crystal, functional, remark, calculated insulator gap [eV]
a-Al0.6Zr0.4O1.7/silicon interface, dielectric-dependent PBE0, a learned potential made the glass; this method failed its lab check, 6.637
amorphous Al0.6Ti0.4O1.7 on GaN, dielectric-dependent PBE0, a learned potential made the glass, 5.853
a-Mg0.6Hf0.4O1.4/single-layer molybdenum disulfide interface, dielectric-dependent PBE0, a learned potential made the glass; this method failed its lab check, 6.211
amorphous Ga2O3 on SiGe, dielectric-dependent PBE0, a learned potential made the glass; this method failed its lab check, 4.686
amorphous Ga0.6Ta0.4O1.9 on monolayer MoSe2, dielectric-dependent PBE0, a learned potential made the glass; this method failed its lab check, 5.892
a-MgO/SiGe3 interface, dielectric-dependent PBE0, a learned potential made the glass; this method failed its lab check, 5.660
a-Ho2Si2O7/silicon interface, dielectric-dependent PBE0, a learned potential made the glass; this method failed its lab check; 4f levels left out, 7.300
a-Al0.9Nb0.1O1.6/gallium nitride interface, dielectric-dependent PBE0, a learned potential made the glass, 6.923